Simulation summary

GFN1-xTB (tight binding) gives HfW4Se10 (P-3m1) (remark: without LO-TO splitting) a highest optical phonon frequency at Γ of 264 cm^-1.